compound & space group & case & functional & remark & result \\
\hline
Co6Sn5Al & Cmmm & (010) in-plane biaxial strain of +3.6% & PBEsol & - & atomic volume 14.7 Å^3/atom \\
Sc3Ir2Zn & P4/mmm & - & PBEsol & - & ΔE_f -0.82 eV per atom \\
Hf3SiO8 & I-42m & - & AM05 & - & harmonic mean of the directional hole effective masses 2.148 m_e \\
MnPdN2 & I-42d & - & rSCAN & - & near-Fermi-level density of states (DOS, window half-width ≈ 0.2 eV) 0.779 states/eV per atom \\
Rb3ReH6 & Fm-3m & - & TPSS & - & theoretical band gap 0.00 eV \\
SrCaHf2O6 & I-42m & - & MACE-MPA-0 (machine-learned potential) & without LO-TO splitting & highest phonon wavenumber at q = 0 (without LO–TO splitting) 799 cm-1 \\
LaNd2SnO & P4/mmm & - & PBEsol & doubtful: the cells may be in different spin or electronic states, so their differences needn't come from the stated change & near-Fermi-level density of states (DOS, window half-width ≈ 0.2 eV) 3.394 states/eV per atom; near-E_F spin polarization 87.82 %; max. atomic spin moment m_s 3.283 μ_B \\
MgSbTe2Br & C2/m & - & PBEsol & - & lowest optical-branch frequency at the BZ center (negative for an imaginary mode) 35.67 cm-1; ⟨ε_∞⟩ 11.02; mean long-wavelength refractive index 3.319 \\